{"compound": "Ir at the Σ9 (114)[1-10] symmetric tilt grain boundary in bcc Mo", "system": "substituting for Mo 1.9 Å from the boundary plane, one solute atom per 0.84 nm²", "method": "r²SCAN", "remark": "this method missed its lab check", "segregation energy from a substitutional site in bulk Mo (negative if bound) [eV]": -0.79}